DFT results

compound & space group & case & method & remark & result \\
\hline
HfTa2Nb2N5 & I4mm & I4mm site ordering, fraction of unlike pairs = 40% & PBEsol & - & DOS near E_F (about ±0.4 eV) 0.345 states/eV per atom \\
spinel CuRh2S4 & - & - & PBE & doubtful & DOS near E_F (about ±0.4 eV) 0.507 states/eV per atom \\
FeIr2NbO8 & Imm2 & - & LAK & - & DOS near E_F (about ±0.4 eV) 0.265 states/eV per atom; maximum site-projected spin moment 1.069 μB \\
Y4Al4Ge3Si & Amm2 & +1% biaxial strain in the (001) plane & LDA & - & DOS near E_F (about ±0.4 eV) 0.299 states/eV per atom; energy relative to the unstrained structure 2.268 meV atom⁻¹; average in-plane stress (tensile positive) 1.850 GPa \\
Si7C & C2/m & (001) in-plane biaxial strain of +2.25% & GFN1-xTB (tight binding) & - & DOS near E_F (about ±0.4 eV) 0.121 states/eV per atom \\
Ta3AlC2 & P63/mmc & - & r²SCAN & - & DOS near E_F (about ±0.4 eV) 0.173 states/eV per atom \\
HfTaMoC3 & P-3m1 & P-3m1 site ordering, fraction of unlike pairs = 33% & PBEsol+SOC & - & DOS near E_F (about ±0.4 eV) 0.346 states/eV per atom \\
ZrMo2ReS8 & P3m1 & (0001) in-plane biaxial strain of +1.2% & GFN1-xTB (tight binding) & doubtful: it relaxed to a cell whose proportions differ from the given one's by over 8% & DOS near E_F (about ±0.4 eV) 0.266 states/eV per atom; energy relative to the unstrained structure 3.010 meV atom⁻¹; average in-plane stress (tensile positive) 2.158 GPa \\
TiMo3S8 & P-6m2 & - & PBEsol & - & DOS near E_F (about ±0.4 eV) 0.127 states/eV per atom \\
Pd4GeSi & Pmmn & - & PBEsol & - & DOS near E_F (about ±0.4 eV) 0.458 states/eV per atom \\
AlB2N3 & P-6m2 & - & LDA & - & DOS near E_F (about ±0.4 eV) 0.096 states/eV per atom \\
WMo2NbSe8 & P-6m2 & - & PBE+D3(BJ) & - & DOS near E_F (about ±0.4 eV) 0.218 states/eV per atom \\
Ag2CuSn & P3m1 & at 6 GPa & r²SCAN & doubtful & DOS near E_F (about ±0.4 eV) 0.326 states/eV per atom \\
HfTiV2O8 & P2 & at 3 GPa & r²SCAN & - & DOS near E_F (about ±0.4 eV) 0.262 states/eV per atom; spin polarization near the Fermi level 99.92 %; maximum site-projected spin moment 1.085 μB \\
W2Mo2SeTe7 & Pm & +2% biaxial strain in the (001) plane, other dimensions held & r²SCAN & - & DOS near E_F (about ±0.4 eV) 0.292 states/eV per atom \\
Ti3Rh5 & Pbam & +3.38% shear deformation between [100] and [001] & r²SCAN & - & DOS near E_F (about ±0.4 eV) 0.484 states/eV per atom; energy relative to the unstrained structure 5.250 meV atom⁻¹; shear stress 3.432 GPa \\